Computed values

We ran ωB97M-V without VV10//ωB97X-D3(BJ) on gaseous NbF5(OMe2) (name: (dimethyl ether)pentafluoroniobium) (remark: not checked against measurements) and found that its mean static electronic polarizability is 10.8 Å³.
When gaseous MgCp(NHtBu) (name: (tert-butylamido)(cyclopentadienyl)magnesium) is calculated with ωB97M-V without VV10//ωB97X-D3(BJ) (remark: not checked against measurements), the mean static electronic polarizability is 19.7 Å³.
We ran ωB97M-V without VV10//ωB97X-D3(BJ) on gaseous SbH2(NHtBu) (name: (tert-butylamido)dihydridoantimony) (remark: not checked against measurements) and found that its mean static electronic polarizability is 15.2 Å³.
We ran ωB97M-V without VV10//ωB97X-D3(BJ) on gaseous CoCp(PF3) (name: (cyclopentadienyl)(trifluorophosphine)cobalt) (remark: not checked against measurements) and found that its mean static electronic polarizability is 15.6 Å³.